DFT results

According to HSE12, the (010) surface of KNa2P (Pmmn) (16.0 Å film) has a calculated band-gap energy of 1.11 eV. In the lab, Ga0.6In0.4P (alloy, F-43m) shows a band gap of 1.85 eV (approximate; 30-35 nm film made by In ion implantation of GaP(111) and annealing). At the HSE06 level, the (100) surface of In2Ga3P5 (I-4m2) (5.9 Å film) shows a calculated band-gap energy of 0.96 eV. According to r2SCAN, Li2PbGeSe4 (I-42m, tetragonal) has a calculated band-gap energy of 1.92 eV. At the r²SCAN+rVV10 level, a neutral native molybdenum interstitial (Mo_i) in WTiMo2Se8 (Pmm2, orthorhombic) (24-atom cell, chemical potentials of the pure elements) shows an E_f of 2.91 eV. According to N12, the (001) surface of VW4Si10 (Fmmm) (11.3 Å film) has an electronic density of states near the Fermi level (within about 0.2 eV) of 0.521 states/eV per atom. According to HSE06, a (010) slab of TiBi2 (Fddd, orthorhombic) (7.6 Å thick) has an electronic density of states near the Fermi level (within about 0.2 eV) of 0.507 states/eV per atom. According to HSE03, a palladium-for-lithium substitution (Pd_Li) in LiLa2FeO6 (R-3, rhombohedral) (1 of 4 replaced) (remark: not the ground state) has a calculated widest band gap in the vicinity of the Fermi level of 2.134 eV, a calculated highest occupied to lowest unoccupied eigenvalue gap of 2.134 eV, a net spin magnetisation per cell of 15 μ_B and a largest atomic spin magnetic moment of 3.348 μ_B. According to r²SCAN+D3(BJ)-ATM, SbAsTe3 (Pnma, orthorhombic) has an electron band mass of 0.16 m₀. At the HSE06 level, Zr2N2O (I4/mmm) (remark: doubtful) shows an electron band mass of 0.35 m₀. At the r2SCAN level, Y2Cu3Si (Fmmm) shows an electronic density of states near the Fermi level (within about 0.4 eV) of 0.560 states/eV per atom. At the HSE06 level, a (101) slab of tetragonal MgF2 (12.8 Å thick) shows an E_vac − E_VBM of 9.94 eV. At the r2SCAN level, Zr3Fe (Cmcm, orthorhombic) shows a calculated band-gap energy of 0.00 eV. According to r²SCAN+D3(BJ)-ATM, a neutral Ta vacancy (site 1 of 2) in Ta3Nb5P8 (Amm2) (32-atom cell, from the pure elements) has an E_f of 4.70 eV. At the r2SCAN level, a neutral vacant fluorine site (Va_F) (next to 1 Au) in CuAuF5 (C2/c, monoclinic) (28-atom cell, chemical potentials of the pure elements) (remark: doubtful: it includes the strain energy of another functional's geometry) shows an E_f of 2.29 eV. At the MACE-MPA-0 (machine-learned potential) level, a neutral vacant chromium site (Va_Cr) (site 3 of 5) in Ta2NbCr5N4 (P4mm, tetragonal) (48-atom cell, chemical potentials of the pure elements) shows an E_f of 2.33 eV. At the BEEF-vdW level, Cd2Zn3S2Se3 (Imm2, orthorhombic) shows an electron band mass of 0.11 m₀. According to rVV10, a 2D form of Bi2Sb4SeTe8 (Cm, monoclinic) (thickness of 2 layers) has an energy of cleavage of 0.44 J m⁻². According to r2SCAN, a (100) slab of CaAg2SnS4 (I-42m, tetragonal) (6.1 Å thick) has an EA of 3.59 eV. At the r2SCAN level, a neutral vacant sulfur site (Va_S) in ordered Mg0.5Cd0.5S (P-4m2, tetragonal) (32-atom supercell) shows an average outward breathing displacement of the defect's nearest neighbours of -0.241 Å and a maximum atomic displacement in the host lattice of 0.624 Å. At the r2SCAN level, Y substituting for Ba in Ba2LaRuO6 (P-1) (1 in 6) (remark: not the ground state) shows a substitutional energy of -0.68 eV. At the HSE06 level, the (010) surface of Ba2HgO2Br2 (C2/m) (4.2 Å film) shows an EA of 2.05 eV. According to vdW-DF3-opt2, the (0001) surface of Ta2Nb5 (R-3m) (19.9 Å film) has a calculated band-gap energy of 0.00 eV. According to r2SCAN, a (010) slab of Ca2GaGeAs (P21/m, monoclinic) (4.1 Å thick) has an EA of 2.14 eV. According to PBEsol, Mn2FePtNi4 (Cmmm, orthorhombic) (remark: doubtful: it relaxed to a cell whose proportions differ from the given one's by over 8%) has an E_f of -0.05 eV per atom.